First-principles data

PBE+D3 gives GaAl2P3 in P3m1 a min. optical phonon freq. at Γ (imag. as negative) of 97.65 cm-1. PET-OMat-S (machine-learned potential) gives GeSiC in P3m1 a V/N of 14.2 Å³/atom. HSE06@PBE gives cubic perovskite RbZnF3 in Pm-3m ((111) plane strained biaxially by +0.5%) a calculated energy gap of 6.03 eV. HSE predicts that PbAl2ZrO6 in R32 has a calculated energy gap of 3.31 eV. rVV10 gives FeZnO2 in P4mm a formation energy of -1.00 eV/atom. rev-vdW-DF2 predicts that ZrSnPtSe6 in R3 ((0001) in-plane biaxial strain of +1.6%, no out-of-plane cell relaxation) has a strain energy of 4.190 meV per atom and an average in-plane stress (tensile positive) of 1.696 GPa. GGA-PBE predicts that perovskite BaZrS3 ((010) plane strained biaxially by +1.5%) has an average electron effective mass of 0.30 m_e. GW (G0W0 from PBE) gives Mg2HfSiO6 in R3 a calculated energy gap of 6.91 eV.